Simulation summary

Within PBE0-D3(BJ)//ωB97X-D3(BJ), the gas-phase dissociative electron attachment e⁻ + MoCp2(OH)2 → MoCp2(OH)⁻ + OH (remark: not checked against measurements) is found to have a reaction threshold energy from thermochemistry at 0 K of 2.18 eV.